| formula | space group | system | theory | remark | result |
|---|---|---|---|---|---|
| Si$_{0.5}$Ge$_{0.5}$(100)-2×1 with 1 ML of H (one on every dimer atom) | - | Ta atom (bonded to H and 5 Cl) of intact adsorbed TaCl5, coverage 0.82 per nm² | r2SCAN ΔSCF on r2SCAN+rVV10 geometries | not checked against measurements; one random arrangement of the alloy; less sure for a transition metal in a compound | initial-state contribution to the Ta 4f7/2 core-level shift relative to Ta bonded to 5 Cl in gas-phase TaCl$_{5}$ -0.63 eV |
| MgO | - | Os at the Mg position, net spin 2 μB at charge +2 and 1 μB at charge +1 | r²SCAN | such barriers missed their lab check, and real ones can be far lower | non-radiative electron-capture barrier by Marcus theory, starting from charge state +2 1.71 eV; classical barrier to hole trapping by the defect in charge state +1, from configuration-coordinate curves 0.14 eV; activation barrier for capture of a hole at charge +1, Marcus model 0.11 eV |
| B_C at a C dangling-bond site backed by three Si atoms near the SiO$_{2}$/4H-SiC{0001} interface | - | 1.0 Å into the 4H-SiC from interface 2, the C face, (000-1), of 4H-SiC against SiO2 | HSE06 | one site in one model | total spin magnetisation in charge state -2 0.00 μB; closest-neighbor bond length of the B atom, to Si, charge state -2 1.875 Å; IAO partial charge on B (charge state -2) -1.22 e |
| bare W(110) | - | Cl atom (bonded to 3 W of the surface) of reacted SiH3Cl (split into SiH3 (on W) and Cl (on W)), coverage 0.88 per nm² | r2SCAN ΔSCF on r2SCAN+rVV10 geometries | its lab check passed, but had no case like this; other products may be lower | Cl 2p3/2 BE (vs. E$_{F}$, one-point calibration to experiment) 199.61 eV |
| amorphous Ga-Zn oxide (Ga:Zn = 1:5) | - | O atom (neighbours Ga at 1.85 Å (which has 4 O), Ga at 1.89 Å (4 O), Zn at 2.13 Å (2 O), Zn at 2.20 Å (5 O); 3.36 Å from the defect) at an O vacancy holding one H (charge -1; as H on metal; the missing O was bonded to 1 Ga and 3 Zn; nearest metals Zn at 1.6 Å, Zn at 2.2 Å, Zn at 2.2 Å, Ga at 2.3 Å and Zn at 3.3 Å) | r²SCAN | such values missed their lab check; a learned potential made the glass; it may ionize in a larger cell; metals trap two of the electrons, and in HSE06 such forms are almost never as stable as charge +1; the sign means little, as η is near 1 | ¹⁷O quadrupole coupling C_Q (eQV_zz/h) 4.27 MHz; η (EFG) 0.91 |
| diffusion of C along the Σ9 (221)[1$\bar{1}$0] symmetric tilt grain boundary of fcc Cu | - | - | PBEsol | the same calculation in r2SCAN missed its lab check | segregation energy referenced to the solute's lowest-energy site in bulk Cu (negative values favor segregation) -0.75 eV |
| AlAs | - | H in an interstitial position adjacent to the Al vacancy, in its lowest form at each charge | r²SCAN | the spin is unsure; not checked against measurements | acceptor ionization energy (0/−) 0.53 eV; dε(0/-1)/dP, referenced to the VBM -13 meV/GPa; d[E$_{C}$ − ε(0/-1)]/dP -7 meV/GPa |
| ZnInGaO4 | R3m | Ge on Zn's site, ordered model, charge +2, no free-carrier scattering, 1e20 defects/cm³ | r2SCAN + T-matrix and Boltzmann transport | this method missed its lab check on dopants that give free carriers; the defect's scattering is probably a little low; the real, disordered material conducts heat much less well | lattice thermal conductivity along the c axis at 300 K 14.9 W/m·K |
| beta-Ga$_{2}$O$_{3}$ | - | Mo at the Ga position, charge +1, spin 1, on the Ga site with 6 O at a mean 2.00 Å, about C1 symmetry, nucleus: O with 2 Ga at 1.84 to 1.96 Å and 1 Mo at 2.03 Å, 2.03 Å from the atom with the most spin | r2SCAN on HSE06 geometries | in a test radical the isotropic part was over 25% off the all-electron value | isotropic hyperfine interaction with the oxygen-17 nucleus -7.17 MHz; anisotropic ¹⁷O hyperfine coupling constant b (A∥ = a + 2b) -3.71 MHz |
| solid Sr(C11H14F6NO3)2 (C11H14F6NO3 has SMILES CCOCCOCCN=C(C=C([O-])C(F)(F)F)C(F)(F)F) | - | molecular crystal, space group P21, 4 formula units per primitive cell, hypothetical packing copied from the Ba analogue | r2SCAN+rVV10//rev-vdW-DF2 | the same calculation in rev-vdW-DF2 missed its lab check on differences between like compounds | E$_{sub}$ (no ZPE or thermal corrections) 189.8 kJ/mol; sublimation enthalpy at 298 K, estimated as the static lattice energy magnitude minus 2RT 184.8 kJ/mol |
| clean rutile SnO$_{2}$(110) | - | ordered monolayer of the phosphonic acid C12H24F3O3P (R-PO(OH)2 → RPO3H* + H*, R = 12,12,12-trifluorododecyl, H* on a surface anion), 4.66 molecules per nm², 2 per cell | BEEF-vdW on rev-vdW-DF2 geometries | not checked against measurements; sensitive to the slab's thickness; not every molecule is bonded to the surface | reaction energy per molecule relative to the uncoated surface and gas-phase molecules (negative = favorable) -2.70 eV |
| luzonite-type AlGa$_{3}$As$_{4}$ | - | Zn at the Ga position, an ordered alloy, with the pure elements as reservoirs | rev-vdW-DF2 with HSE06 band edges | not checked against measurements | formation energy (E$_{F}$ = E$_{g}$/2) 0.26 eV; favored charge state for the Fermi level at the gap center -1 e |